At the PBEsol level, monoclinic SiO₂ (C2) ([100]–[010] shear strain: +1.2%) shows a ⟨d_NN⟩ of 1.622 Å, a shortest O nearest-neighbour distance of 1.611 Å and a longest O–neighbour distance in the first coordination sphere of 1.645 Å.